[r2SCANh] Al1 In3 P3 Sb1 (space group Amm2, orthorhombic): calculated bandgap = 1.0 eV